DFT results

r²SCAN gives an O atom (bonded to 2 In and 1 Ga; 3.46 Å from the defect) at an O vacancy (charge +2; the missing O was bonded to 2 In and 1 Ga; nearest metals Ga at 2.1 Å, In at 2.5 Å, In at 2.5 Å, Ga at 2.6 Å and Ga at 3.3 Å) in amorphous InGaZnO4 (remark: not checked against measurements; a learned potential made the glass; without the cell's charged background, about 0.2 eV higher per unit of positive charge; with the core hole its sign may differ) an initial-state contribution to the O 1s binding energy shift from the average over O atoms in the defect-free film of 0.27 eV and an initial-state contribution to the O 1s binding energy shift, referenced to the same atom with no defect present of 0.33 eV.

r²SCAN gives an O atom (bonded to 3 In and 1 Zn; 2.89 Å from the defect) at interstitial H (charge -1; as H on metal; nearest metals Zn at 1.7 Å, Zn at 1.8 Å, In at 2.4 Å, In at 3.2 Å and Ga at 3.2 Å) in amorphous In-Ga-Zn oxide (In:Ga:Zn = 4:2:3) (remark: not checked against measurements; a learned potential made the glass; usually not the lowest form at this charge; includes a lasting rearrangement of the glass; without the cell's charged background, about 0.2 eV higher per unit of positive charge; with the core hole its sign may differ) an initial-state contribution to the O 1s binding energy shift from the average over O atoms in the defect-free film of -0.02 eV and an initial-state contribution to the O 1s binding energy shift, referenced to the same atom with no defect present of -0.04 eV.